Calculated properties

HISS predicts that a Si vacancy near the interface of amorphous SiO2 on amorphous InGaZnO4 (1.8 Å into the amorphous SiO2 from interface 1) (remark: one site in one model; includes a wider rearrangement of the stack; an unsure charge correction; the same calculation in HSE06 missed its lab check) has a transition level above valence band of amorphous InGaZnO4 (0/-2) of 2.28 eV and a transition level above valence band of amorphous InGaZnO4 (-2/-4) of 2.91 eV. r²SCAN predicts that N on O's site near the interface of amorphous Al2O3 on amorphous InGaZnO4 (6.6 Å into the amorphous InGaZnO4 from interface 2, at a site bonded to 2 Ga + 1 In + 1 Zn) (remark: one site in one model; a metastable level in HSE06; the glass itself may hold the carrier; includes a wider rearrangement of the stack; not converged with the cell's size; its depth differs with its charge; the same calculation in HSE06 missed its lab check) has a transition level above valence band of amorphous InGaZnO4 (+1/0) of 0.74 eV.